| Formula | Case | Method | Remark | Result |
|---|---|---|---|---|
| Mn at the Σ9 (221)[1-10] symmetric tilt grain boundary in fcc Ir | one solute atom per 0.89 nm² | PBEsol | only its sign in r2SCAN was checked against measurements | change in Griffith work of interfacial separation per solute atom (Rice-Wang, negative if embrittling), solute at the energetically preferred site on either fracture surface -0.11 eV |
| boron solute at the Σ3[1$\bar{1}$0](111) symmetrical tilt grain boundary in body-centered cubic molybdenum | area per solute atom of 0.69 nm² | PBEsol | only its sign in r2SCAN was checked against measurements | change in Griffith work of interfacial separation per solute atom (Rice-Wang, negative if embrittling), solute at the energetically preferred site on either fracture surface 0.88 eV |
| Co dopant at the coincidence-site-lattice interface between Ru(0001) and two stacked graphene sheets | one solute per 0.82 nm² of interface, 13:16 surface-cell match, rotation angle 13.9°, graphene under -1% and -1% in-plane strain | rev-vdW-DF2 | the same calculation in r2SCAN missed its lab check; an idealized interface, with no sites tried inside the graphene | Rice-Wang strengthening energy per solute atom (positive = strengthening, negative = embrittling), solute remaining on the Ru surface 0.12 eV |
| P segregant at the coincidence interface between Rh(111) and β-Si$_3$N$_4$(0001) | 1.56 nm² of interface per solute atom, surface cell ratio 25:3, relative rotation 30°, residual Si$_3$N$_4$ strain 2% / 2% | RPBE | the same calculation in r2SCAN missed its lab check; an idealized interface, with no sites tried inside the Si3N4 | Rice-Wang strengthening energy per solute atom (positive = strengthening, negative = embrittling), solute remaining on the Rh surface -0.03 eV |
| Zn substituting for Ru at the Σ5 (310)[001] symmetric tilt grain boundary in RuAl with the CsCl structure | area per solute atom of 0.84 nm² | RPBE | not checked against measurements | change in Griffith work of interfacial separation per solute atom (Rice-Wang, negative if embrittling), solute at the energetically preferred site on either fracture surface -1.08 eV |
| Mo impurity in the Σ5 (001) twist GB of fcc Rh | area per solute atom of 0.72 nm² | PBEsol | only its sign in r2SCAN was checked against measurements | change in Griffith work of interfacial separation per solute atom (Rice-Wang, negative if embrittling), solute at the energetically preferred site on either fracture surface -0.18 eV |
| Sn at the Cu(111)/Al-terminated wurtzite AlN(0001) coincidence interface | 0.72 nm² of interface per solute atom, surface cell ratio 13:9, relative rotation 13.9°, residual AlN strain -2.2% / -2.2% | r²SCAN | this method missed its lab check; an idealized interface, with no sites tried inside the AlN; the conductor would break within itself first; includes a transfer of charge that parted faces wouldn't have | free-surface minus interface segregation energy per solute atom (Rice-Wang, negative = embrittling), with the solute on the AlN fracture surface -1.01 eV; change in work of separation per unit area, solute on the AlN fracture surface -0.22 J/m² |
| Bi at the coincidence interface of Cu(111) with bcc Ta(110) | areal solute density 1/0.78 nm⁻², commensurate 14:10 surface cells, θ = 10.2°, ε(Ta) = 3.1%, -2.7% | r²SCAN | this method missed its lab check; an idealized interface, with no sites tried inside the Ta; the conductor would break within itself first | Rice-Wang strengthening energy per solute atom (positive = strengthening, negative = embrittling), solute remaining on the Ta surface -2.88 eV; work of separation with solute minus that without, per area (solute on the Ta side of the fracture) -0.60 J/m² |
| W solute atom at the [001] symmetric tilt Σ5 (210) grain boundary in face-centred cubic Cu | area per solute atom of 0.86 nm² | RPBE | only its sign in r2SCAN was checked against measurements | change in Griffith work of interfacial separation per solute atom (Rice-Wang, negative if embrittling), solute at the energetically preferred site on either fracture surface -0.24 eV |
| H at the bcc W Σ9 (114)[1$\bar{1}$0] symmetric tilt GB | area per solute atom of 0.85 nm² | RPBE | only its sign in r2SCAN was checked against measurements | change in Griffith work of interfacial separation per solute atom (Rice-Wang, negative if embrittling), solute at the energetically preferred site on either fracture surface -0.87 eV |
| Cl substituting for Ni at the Σ3 (111)[1-10] symmetric tilt grain boundary in CsCl-type NiAl | one solute atom per 0.57 nm² | PBEsol | not checked against measurements | change in Griffith work of interfacial separation per solute atom (Rice-Wang, negative if embrittling), solute at the energetically preferred site on either fracture surface -4.15 eV |
| (111) twin boundary in MnP-type NiSi with interstitial O | area per solute atom of 1.14 nm² | RPBE | not checked against measurements; the cut leaves faces that lie above the crystal's plain ones | Rice-Wang embrittlement energy per solute atom, signed negative for embrittlers and positive for cohesion enhancers, solute not redistributed after cleavage -1.30 eV |
| interstitial C at the coincidence interface of RuAl(110) with N-terminated TiN(111) | one solute atom per 1.64 nm², matched at 13:21 surface cells, rotated by 11.3°, TiN strained by 1.7% and -1.2% | PBEsol | the same calculation in r2SCAN missed its lab check; an idealized interface, with no sites tried inside the TiN | free-surface minus interface segregation energy per solute atom (Rice-Wang, negative = embrittling), with the solute on the RuAl fracture surface -0.68 eV |
| Cl at the Rh(111)/N-terminated wurtzite AlN(000$\bar{1}$) coincidence interface | 0.75 nm² of interface per solute atom, surface cell ratio 4:3, relative rotation 30°, residual AlN strain -0.1% / -0.1% | r²SCAN | this method missed its lab check; an idealized interface, with no sites tried inside the AlN; includes a transfer of charge that parted faces wouldn't have | free-surface minus interface segregation energy per solute atom (Rice-Wang, negative = embrittling), with the solute on the AlN fracture surface -2.37 eV; change in work of separation per unit area, solute on the AlN fracture surface -0.51 J/m² |
| hcp Ru (10$\bar{1}$2)[1$\bar{2}$10] symmetric tilt grain boundary containing Co | area per solute atom of 0.69 nm² | RPBE | only its sign in r2SCAN was checked against measurements | Rice-Wang embrittlement energy per solute atom, signed negative for embrittlers and positive for cohesion enhancers, solute not redistributed after cleavage 0.20 eV |
| P substituting for Al at the Σ5 (310)[001] symmetric tilt grain boundary in L12 Al3Sc | one solute atom per 1.06 nm² | RPBE | not checked against measurements | Rice-Wang embrittlement energy per solute atom, signed negative for embrittlers and positive for cohesion enhancers, solute not redistributed after cleavage -0.12 eV |